α-cristobalite SiO2(101) with a single-silanol density of 4.9 nm⁻², reaction O-AlMe2* + iPrOH → O-AlMe(OiPr)* + CH4 (co-reactant's ligand exchange; following O-H* + AlMe3 → O-AlMe2* + CH4; the grafted Al is bonded to one O and one OH of the surface), 1.63 nm² cell by r2SCAN+rVV10 => E_HOMO − E_vac of the slab after the reaction step with any gaseous product removed -7.46 eV, position of the reacted slab's lowest empty electronic state relative to E_vac after release of any product gas -1.16 eV, shift in the cell's dipole toward the vacuum after the step and purge of any gaseous product, referenced to the pre-step surface 0.61 e Å